Computed values

crystal  functional  remark  electronic contribution to the Pockels coefficient r41 [pm/V]
half-Heusler titanium cobalt antimonide  r²SCAN  signs depend on the cell's orientation  -0.28